DFT results

| formula | symmetry | theory | bulk modulus B0 [GPa] |
|---|---|---|---|
| hexagonal AuInSn | P63mc, no. 186 | PET-OMat-S (machine-learned potential) | 47 |
| LaPdCo4 | Cmmm | MACE-MPA-0 (machine-learned potential) | 116 |
| HgZnS2 | P3m1 | Stillinger-Weber (force field) | 87 |
| monoclinic ScAsSe3 | P21/m, no. 11 | PBEsol | 38 |
| cubic Ba2MgSeO6 | Fm-3m, no. 225 | r2SCAN | 132 |
| tetragonal Nb3Mn2Pd | P4/mmm, no. 123 | PBEsol | 219 |
| cubic Pt4InSn7 | P-43m, no. 215 | PET-OMAD-S (machine-learned potential) | 95 |
| rhombohedral Ba2SrCa3As6 | R32, no. 155 | optB88-vdW | 42 |
| tetragonal AgCuHgSiSe4 | I-4, no. 82 | PET-OMat-S (machine-learned potential) | 52 |
| CaMg2Pt2 | I4/mmm | PBEsol | 80 |
| hexagonal In3PAs2 | P63mc, no. 186 | GFN1-xTB (tight binding) | 58 |
| cubic MgCuNiAl | F-43m, no. 216 | HSE06 | 111 |